First-principles data

LDA run on rhombohedral MoAsI (space group R3m), +1% uniaxial strain parallel to [1-100] finished: density of states within about 0.2 eV of the Fermi level = 0.248 states/eV per atom, mean Fermi velocity = 3.510 10⁵ m/s, energy relative to the unstrained cell = 1.001 meV/atom, uniaxial stress, positive in tension = 1.351 GPa
r2SCAN run on cubic PbCaFeBiO6 (space group F-43m) (remark: doubtful) finished: density of states within about 0.2 eV of the Fermi level = 0.055 states/eV per atom, spin polarisation near the Fermi level = 27.02 %
rSCAN run on ruthenium metal (Ru), (10-10) in-plane biaxial strain of -1.5% finished: density of states within about 0.2 eV of the Fermi level = 0.754 states/eV per atom, mean Fermi velocity = 6.858 10⁵ m/s
LDA run on AlP (space group P-6m2) finished: density of states within about 0.2 eV of the Fermi level = 0.317 states/eV per atom, mean Fermi velocity = 11.39 10⁵ m/s, energy relative to the wurtzite structure = 420.1 meV/atom
LAK run on hexagonal Mo3C2 (molybdenum carbide) (space group P63/mmc) finished: density of states within about 0.2 eV of the Fermi level = 0.575 states/eV per atom
PBEsol run on tetragonal ZrNbN2 (zirconium niobium nitride) (space group P4/mmm), +1.5% uniaxial strain parallel to [100] finished: density of states within about 0.2 eV of the Fermi level = 0.442 states/eV per atom, energy relative to the unstrained cell = 2.666 meV/atom, uniaxial stress, positive in tension = 4.969 GPa
r2SCAN run on niobium disulphide (NbS2), free-standing 2D crystal, at the lattice parameters of NbSe2 finished: density of states within about 0.2 eV of the Fermi level = 1.089 states/eV per atom
RPBE run on rhombohedral TiNbC2 (titanium niobium carbide) (space group R-3m) finished: density of states within about 0.2 eV of the Fermi level = 0.320 states/eV per atom, mean Fermi velocity = 6.088 10⁵ m/s